First-principles data

Mn_Ti at the coincidence-site interface between C54 TiSi₂(001) and bilayer graphene (substituting for Ti 1.6 Å from the interface plane, one solute atom per 0.59 nm², matched at 1:4 surface cells, rotated by 0.1°, graphene strained by -2.8% and -3.4%, with a the shortest axis and c the longest) was studied in r2SCAN+rVV10 (remark: not checked against measurements; an idealized interface, with no sites tried inside the graphene), where its ΔE_seg from a substitutional site in bulk TiSi₂ (negative = attractive) equals -0.62 eV. substitutional Mn on a Si site at the C54 TiSi₂(001)/Ti-terminated TiN(111) coincidence interface (substituting on the most open Si site, one solute atom per 1.38 nm², matched at 7:19 surface cells, rotated by 4.2°, TiN strained by -3.1% and -3.6%, with a the shortest axis and c the longest) was studied in r2SCAN (remark: not checked against measurements; an idealized interface, with no sites tried inside the TiN; may depend strongly on the coverage; the host has moments that may be an artifact; the interface was relaxed in a higher electronic state; the solute relaxes over 1 Å off that site), where its ΔE_seg from a substitutional site in bulk TiSi₂ (negative = attractive) equals -0.58 eV. the Mg_Si substitutional defect at the (113) twin boundary in C54-type TiSi₂ (Si-site substitution at a distance of 0.5 Å from the boundary plane, 0.72 nm² per solute atom, lattice parameters ordered a < b < c) was studied in r2SCAN (remark: not checked against measurements), where its ΔE_seg from a substitutional site in bulk TiSi₂ (negative = attractive) equals -0.62 eV. Ru substituting for Ti at the coincidence interface of C54 TiSi2(001) with Ru(0001) (substituting on the most compressed Ti site, one solute atom per 0.79 nm², matched at 1:3 surface cells, rotated by 29.9°, Ru strained by 2% and 1.4%, with a the shortest axis and c the longest) was studied in r2SCAN (remark: not checked against measurements; an idealized interface, with no sites tried inside the Ru), where its ΔE_seg from a substitutional site in bulk TiSi₂ (negative = attractive) equals -0.38 eV. Within PBEsol, Cl substituting for Ti at the coincidence interface of C54 TiSi2(001) with N-terminated wurtzite AlN(000-1) (one solute atom per 0.79 nm², matched at 4:9 surface cells, rotated by 0.1°, AlN strained by 2.5% and 1.9%, with a the shortest axis and c the longest) (remark: not checked against measurements; an idealized interface, with no sites tried inside the AlN; the solute relaxes over 1 Å off that site) is found to have an energy of the solute at its most stable segregation site minus that on a substitutional site in bulk TiSi₂ of -3.05 eV. substitution of Si by Ru at the coherent interface formed by C54 TiSi₂(001) and the O-terminated (0001) surface of α-quartz SiO₂ (in place of Si, 1.5 Å from the interface plane, 0.59 nm² per solute atom, 1:1 surface-cell supercell match, 0.1° in-plane twist, strain of -2.9% and -3.4% applied to SiO₂, a < b < c) was studied in r2SCAN (remark: not checked against measurements; an idealized interface, with no sites tried inside the SiO2), where its ΔE_seg from a substitutional site in bulk TiSi₂ (negative = attractive) equals -1.24 eV.